Simulation summary

1. L10 NiCu (P4/mmm), (101) surface, 12.0 Å film: LDA (remark: doubtful) density of states N(E) averaged over approximately E_F ± 0.2 eV 1.213 states/eV per atom
2. CuSnO2 (P4mm): PBE+D3 density of states N(E) averaged over approximately E_F ± 0.2 eV 0.467 states/eV per atom, mean Fermi velocity ⟨v_F⟩ 3.187 10⁵ m/s
3. Al (Fm-3m), (111) surface, 7.0 Å film: WC (remark: doubtful) density of states N(E) averaged over approximately E_F ± 0.2 eV 0.333 states/eV per atom
4. (110) fcc In surface, 9.8 Å thick layer: LDA density of states N(E) averaged over approximately E_F ± 0.2 eV 0.579 states/eV per atom
5. (110) intermetallic Ti2GaAl surface (Pmmm, orthorhombic), 6.9 Å thick layer: r2SCAN density of states N(E) averaged over approximately E_F ± 0.2 eV 1.030 states/eV per atom
6. (10-10) C1 Si1 surface (P63/mmc, hexagonal), 7.4 Å thick layer: PBE density of states N(E) averaged over approximately E_F ± 0.2 eV 0.423 states/eV per atom
7. (110) intermetallic WMo2 surface (I4/mmm, tetragonal), 6.7 Å thick layer: r2SCAN density of states N(E) averaged over approximately E_F ± 0.2 eV 0.900 states/eV per atom
8. C40 VSi2 (P6222), (0001) surface, 4.2 Å film: PBEsol density of states N(E) averaged over approximately E_F ± 0.2 eV 0.796 states/eV per atom
9. (100) orthorhombic NiGe surface, 10.8 Å thick layer: PBEsol density of states N(E) averaged over approximately E_F ± 0.2 eV 0.465 states/eV per atom
10. rhenium tungsten sulfide (ReWS4) (Pm, monoclinic), atomically thin sheet, 2-layer slab: LDA density of states N(E) averaged over approximately E_F ± 0.2 eV 0.457 states/eV per atom
11. (10-10) 1T-NiTe2 surface, 10.0 Å thick layer: PBE density of states N(E) averaged over approximately E_F ± 0.2 eV 0.539 states/eV per atom
12. TiSnSe (P3m1), (11-20) surface, 5.0 Å film: PBEsol density of states N(E) averaged over approximately E_F ± 0.2 eV 0.942 states/eV per atom